DFT (PBEsol) gives SnThTl2S4 (space group P2/m) an E_form of -1.00 eV per atom.
hybrid DFT (HSE06) gives IrCa2O3 (space group Immm) an E_form of -2.04 eV per atom.